First-principles data

With r²SCAN+rVV10, we obtain for a (105) slab of Sc₅Sb₄Se (Immm, orthorhombic) a surface energy σ of 0.69 J/m².

With optB86b-vdW, we obtain for MgGeP2 (I-42d) (anion: P) an energy change on hydrolysis to give PH₃ of -1.88 eV per H₂O.

With r²SCAN+U, we obtain for LaCu₃Cr₄O₁₂ (Im3̄, cubic) a bulk modulus B0 of 223 GPa.

Calculations on GdCu₂ (P6/mmm, hexagonal) with r2SCAN meta-GGA yield a maximum atomic magnetic moment μ_max of 7.12 μ_B, a magnetization of 0.00 T, a modulus of the electron spin polarization P(EF) of 0.00 % and an energy advantage of parallel spin alignment over the best alternative arrangement of -12 meV per magnetic atom.

Calculations on Y4ZnTe3 (R-3m) with r²SCAN+rVV10 yield a weighted surface energy γ̄ (Wulff shape) of 0.78 J/m², a flatness of the equilibrium crystal shape of 1, an elongation of the equilibrium morphology of 1.03 and an energy of formation for a particle 5 nanometres in size of -1.044 eV per atom.

Calculations on Zr₁₅WO₃₂ (I4̄2m, tetragonal) with r2SCAN meta-GGA yield a mean atomic volume of 11.2 A^3/atom.

Calculations on AgAl₂AsSe₂ (I4̄m2, tetragonal) with HSE06 hybrid DFT yield a calculated smallest direct band-gap energy Eg,dir of 1.89 eV and a calculated Eg (with SOC) of 1.81 eV.

Calculations on a (101̄) slab of Ba₃LaS₄ (P2/c, monoclinic) with r²SCAN+rVV10 yield a surface energy σ of 0.55 J/m².

Calculations on Gd₂PdGe₂ (C2/m, monoclinic) with r2SCAN meta-GGA yield a bulk modulus B0 of 95 GPa.

With r²SCAN+rVV10, we obtain for 2H-NbSe2 (P63/mmc) (no spin) a crystallographic density Dx of 6.33 g/cm^3, a cohesion energy of 5.05 eV per atom and a DOS at EF of 0.924 per eV per atom. Experiment gives NbSe2 (P63/mmc) a density of 6.3 g/cm³.

Calculations on a (110) slab of Mo₅As₄ (I4/m, tetragonal) with PET-MAD, on structures that it relaxed and DFT didn't (remark: on (110), next to Mo) yield a MLIP activation barrier Ea for dissociation of adsorbed H₂ at MLIP-optimized geometries of 0.38 eV, a H₂ dissociation TS energy from a machine-learning potential on structures it optimized of -0.05 eV and a MLIP energy of adjacent coadsorbed H₂ fragments (MLIP-relaxed structures) of -0.11 eV.

With r2SCAN meta-GGA, we obtain for Nb₃N₂ (C2/m, monoclinic) a ΔHf of -1.02 eV per atom.